Simulation summary

GaInSe3 (space group #155) by DFT-LDA (remark: doubtful: the average over energy may be far from the value at the Fermi level itself, and can even change the other way) -> electronic density of states near the Fermi level (within about 0.4 eV) 0.279 states/eV per atom
Hf8N5 (space group #115) by GGA-PBEsol -> electronic density of states near the Fermi level (within about 0.4 eV) 0.445 states/eV per atom
anti-CdI2-type dititanium monoxide, vanadium-for-Ti substitution, with 25% vanadium by WC -> electronic density of states near the Fermi level (within about 0.4 eV) 0.599 states/eV per atom
GaAlNAs (space group P3m1), C substituting for N, 1 in 9 by PBE+D3 -> electronic density of states near the Fermi level (within about 0.4 eV) 0.112 states/eV per atom
ZrHfCN (space group #123), Pb-for-Hf substitution, 1 in every 8 substituted by GGA-PBE -> electronic density of states near the Fermi level (within about 0.4 eV) 0.226 states/eV per atom
Ga5Ba (space group #191) by GGA-PBE (remark: doubtful) -> electronic density of states near the Fermi level (within about 0.4 eV) 0.451 states/eV per atom
Ca2Pd3Ge (space group R-3m) by GGA-PBE -> electronic density of states near the Fermi level (within about 0.4 eV) 0.361 states/eV per atom
MoTaS2Se2 (space group P-6m2), Cl substituting for S, 1 in 8 by PBE+D3(BJ) -> electronic density of states near the Fermi level (within about 0.4 eV) 0.295 states/eV per atom